Task: estimate the r2SCAN+SOC result for a (110)-oriented surface of Heusler ScCu2Ga (Fm-3m, no. 225) (film thickness 8.6 Å).
Answer: electronic DOS in a window of about ±0.2 eV centered on the Fermi energy 0.499 states/eV per atom

Q: What does vdW-DF-cx give for a (001)-oriented surface of CoNi5 (P2/m, no. 10) (film thickness 18.0 Å)?
A: The magnetic moment per atom is 0.82 μB/atom.